Computed values

Within DFT (PBEsol), Ag3 Sb1 (space group Pmm2) (ε<sub>biaxial</sub> = -0.5%, strain plane (001)) is found to have a DOS near E<sub>F</sub> (about ±0.4 eV) of 0.281 states/eV per atom.

Within optB88-vdW, a neutral Nb-site vacancy in C1 N2 Nb2 Ta1 (space group Immm) (supercell size: 30 atoms) is found to have a DOS near E<sub>F</sub> (about ±0.4 eV) of 0.366 states/eV per atom.

Substitutional N on the O site in eta-Zr<sub>4</sub>Pd<sub>2</sub>O (1 in every 4 substituted) was studied in DFT (PBEsol), where its DOS near E<sub>F</sub> (about ±0.4 eV) equals 0.945 states/eV per atom.

Within r2SCAN meta-GGA, substitutional Se on the N site in C1 N1 Ti2 (space group R-3m) (dopant: Se, 14.3%) is found to have a DOS near E<sub>F</sub> (about ±0.4 eV) of 0.335 states/eV per atom.

Within DFT (PBEsol), a neutral Ti-site vacancy (site 2 of 3) in Al2 C2 Nb1 Ti3 (space group P3m1) (supercell size: 32 atoms) is found to have a DOS near E<sub>F</sub> (about ±0.4 eV) of 0.540 states/eV per atom.

Within MS2, substitutional Bi on the Te site (site 3 of 6) in Mo2 Se1 Te3 (space group Pm) (dopant: Bi, 16.7%) is found to have a DOS near E<sub>F</sub> (about ±0.4 eV) of 0.425 states/eV per atom.

Substitutional Se on the S site (next to 1 Ta and 2 W) in a sheet of Mo1 S6 Ta1 W1 (1 in every 30 substituted) was studied in r2SCAN meta-GGA, where its DOS near E<sub>F</sub> (about ±0.4 eV) equals 0.267 states/eV per atom.

Within DFT (PBEsol), substitutional Hg on the In site (next to 3 P and 1 Sb) in In2 P1 Sb1 (space group P3m1) (1 in every 18 substituted) is found to have a DOS near E<sub>F</sub> (about ±0.4 eV) of 0.108 states/eV per atom.

Within DFT (PBE), a neutral Mo vacancy (site 1 of 2) in WMoN2 (space group P3m1) (32-atom cell) is found to have a DOS near E<sub>F</sub> (about ±0.4 eV) of 0.367 states/eV per atom.

Mo1 N1 (space group P6<sub>3</sub>/mmc) was studied in r2SCAN meta-GGA, where its DOS near E<sub>F</sub> (about ±0.4 eV) equals 0.406 states/eV per atom.

θ-Al<sub>2</sub>Cu (space group I4/mcm) was studied in PBE+D4, where its DOS near E<sub>F</sub> (about ±0.4 eV) equals 0.346 states/eV per atom.

Within DFT (PBEsol), a neutral N vacancy (next to 2 Hf, 2 Ti and 2 Zr) in HfZr2TiN4 (space group I4/mmm) (32-atom cell) is found to have a DOS near E<sub>F</sub> (about ±0.4 eV) of 0.382 states/eV per atom.

Within r2SCAN meta-GGA, N1 Ti1 is found to have a DOS near E<sub>F</sub> (about ±0.4 eV) of 0.398 states/eV per atom.

Within r2SCAN meta-GGA, Hf2SiAs3 (space group P-4m2) is found to have a DOS near E<sub>F</sub> (about ±0.4 eV) of 0.281 states/eV per atom.

Within DFT (PBEsol), Al1 Ti1 (space group Amm2) is found to have a DOS near E<sub>F</sub> (about ±0.4 eV) of 0.930 states/eV per atom.

A neutral Co-on-Ag antisite (next to 6 Ag, 3 Al and 3 Co) in Ag2 Al3 Co1 (space group P3m1) (supercell size: 24 atoms) was studied in DFT (PBEsol), where its DOS near E<sub>F</sub> (about ±0.4 eV) equals 0.646 states/eV per atom, its spin polarisation near the Fermi level equals -28.77 %, its net spin magnetisation per cell equals 5.018 μ_B and its largest atomic spin magnetic moment equals 1.101 μ_B.